Simulation summary

Q: What does RPBE//r2SCAN+rVV10 give for a full inhibitor layer of 1,2,4-triazole (bound by triazole → C2H3N3*) on clean (110) facet of W (1.48 nm² cell, 2.7 molecules per nm²) (remark: r2SCAN+rVV10 missed its lab check on layers' densities and losses; sensitive to the site)?
A: The mean reaction energy per molecule is -2.91 eV and the reaction energy of putting back the most weakly held molecule is -2.47 eV.

Q: What does optB88-vdW//rev-vdW-DF2 give for the surface reaction AlH2(Me-amd)(ads) → AlH2(ads) + Me-amd(ads) on Al/Ir-terminated IrAl(110) (Me-amd: N,N'-dimethylacetamidinate) (remark: the same calculation in rev-vdW-DF2 missed its lab check; the barrier may be far too high, as the path may not begin at the reactant's lowest pose; DFT didn't follow the whole path)?
A: The energy of the transition state relative to the gas-phase reactant is -2.04 eV.

Q: What does rev-vdW-DF2//r2SCAN+rVV10 give for the reaction GeH4(g) → GeH3* + H* (dissociative adsorption; GeH3 goes to the Ga rest atom and H to the Ga adatom) at an adatom and the nearest rest atom (bare Ga and bare Ga) on clean GaN(0001)-(2×2) with Ga adatoms (1.05 nm² cell) (remark: not checked against measurements)?
A: The adsorption energy before reaction (negative if bound) is -0.44 eV and the reaction energy (from the separated reactants to the product) is -1.50 eV.

Q: What does rev-vdW-DF2 give for MoN(CO)2 on Mo/N-terminated β-Mo2N(001) (remark: some starts fell apart, so it may be short-lived)?
A: The shortest bond from adsorbate Mo to surface N is 2.03 Å, the shortest bond from adsorbate Mo to surface Mo is 2.69 Å, the shortest bond from adsorbate C to surface Mo is 1.96 Å, the shortest bond from adsorbate O to surface Mo is 2.20 Å, the shortest bond from adsorbate N to surface Mo is 2.04 Å and the longest Mo-C bond length within the adsorbate is 2.21 Å.

Q: What does PBEsol ΔSCF on r2SCAN+rVV10 geometries give for a surface O atom (bonded to 2 Ti, and to Mo of the adsorbate; 0.3 Å above the adsorbate-free surface's top heavy atom) beside reacted MoOCl4 (split into Cl3MoO (on O and Ti) and Cl (on Ti)) on clean anatase TiO2(101) (coverage 0.86 per nm²) (remark: its lab check passed, but had no case like this; other products may be lower)?
A: The core-level O 1s binding energy (from the vacuum level of the adsorbate-free surface, calibrated to one measured line) is 536.83 eV and the core-level O 1s binding-energy shift (relative to the substrate's own line) is 1.16 eV.

Task: estimate the r2SCAN+rVV10 result for the removal of one surface atom as MoF6(g) on Mo(100) surface carrying 7.6 adsorbed fluorine atoms per nm², with no termination before adsorption (0.79 nm² cell) (remark: not checked against measurements; an upper bound; r2SCAN+rVV10's magnetism here may be an artefact).
Answer: removal energy (at the easiest site found, with any ligands taken from the surface) 9.63 eV

Task: estimate the ωB97M-V/SMD//B3LYP-D4 result for the second transition state in the aqueous cleavage of the Si-O bond of Si(OH)3-OH by H3PO4 (3 further explicit waters, etchant at 1 mol/L, associative path; at this point: H transfer).
Answer: Si-O Wiberg bond order (bond to the leaving group) 0.48, intrinsic atomic orbital charge on the central Si 1.89 e and intrinsic atomic orbital charge on the leaving O -0.77 e

Task: estimate the r2SCAN+rVV10//rev-vdW-DF2 result for SiClF3 adsorbed on Si-terminated CoSi2(111) (remark: the same calculation in rev-vdW-DF2 missed its lab check on binding energies).
Answer: harmonic free energy of adsorption at 10 Pa (200 °C) 0.87 eV, harmonic free energy of adsorption at 10 Pa (300 °C) 1.09 eV and harmonic free energy of adsorption at 10 Pa (400 °C) 1.32 eV

Task: estimate the r2SCAN+rVV10//rev-vdW-DF2 result for the elementary step CH3C(CH2)CH3* + * → CH3C(CH2)CH2* + H* on θ-CuAl2(001) with Al termination (remark: the same calculation in rev-vdW-DF2 missed its lab check).
Answer: activation barrier from the adsorbed reactant 1.31 eV and energy of the transition state relative to the gas-phase reactant 0.17 eV

Q: What does DD-PBE0 give for O_i defect in amorphous In-Ga-Zn oxide, cation ratio In:Ga:Zn = 4:1:1 (at a site where it rests at charge 0 as a peroxide ion, with O bonded to In at 2.22 Å, In at 2.30 Å, In at 2.30 Å, and O bonded to In at 2.16 Å, In at 2.17 Å) (remark: a learned potential made the glass; not checked against measurements, and a related check on crystals missed; one site in one model; includes a lasting rearrangement of the glass)?
A: The transition level below conduction band (0/-2) is 0.90 eV and the transition level above valence band (0/-2) is 1.96 eV.

Q: What does RPBE ΔSCF on r2SCAN+rVV10 geometries give for a C atom (bonded to 3 H and Si; C-Si 1.86 Å; one of 5 alike) of intact adsorbed SiMe3(NHSiMe3) on 0.25 ML O(fcc)/Ir(111)-(2×2) (coverage 0.98 per nm²) (remark: its lab check passed, but had no case like this)?
A: The core-level C 1s binding energy (from the Fermi level, calibrated to one measured line) is 283.63 eV.

Q: What does r2SCAN on HSE06 geometries give for Co on Zn's site in wurtzite ZnO [P63mc] (charge +1, spin 2, about Cs symmetry, nucleus: O with 1 Co at 1.89 Å and 3 Zn at 2.02 to 2.03 Å, 1.89 Å from the atom with the most spin, mean of 3 alike) (remark: the sign means little, as η is near 1)?
A: The quadrupole coupling eQVzz/h of ¹⁷O is 1.15 MHz.